DFT results

Cd7HgS8 (space group Cm), +2% biaxial strain in the (010) plane
functional: PBEsol
longest Hg bond length in the first coordination shell: 2.565 Å
out-of-plane strain ε⊥ for the (010) orientation: -2.188 %

HgZn5S4Se2 (space group Cm), +1.5% biaxial strain in the (001) plane
functional: r²SCAN
longest Hg bond length in the first coordination shell: 2.639 Å
out-of-plane strain ε⊥ for the (001) orientation: -0.951 %

Hg2CdTe3 (space group C2, #5), -1.2% biaxial strain in the (001) plane
functional: PBE
longest Hg bond length in the first coordination shell: 2.740 Å
out-of-plane strain ε⊥ for the (001) orientation: 0.760 %

CdHgZn2S4 (space group Cm), -3.6% biaxial strain in the (010) plane
functional: r²SCAN
longest Hg bond length in the first coordination shell: 2.525 Å
out-of-plane strain ε⊥ for the (010) orientation: 4.320 %

Hg6Si2O7 (space group C2/m, #12), -1% biaxial strain in the (010) plane
functional: PBEsol
longest Hg bond length in the first coordination shell: 2.140 Å
out-of-plane strain ε⊥ for the (010) orientation: 2.049 %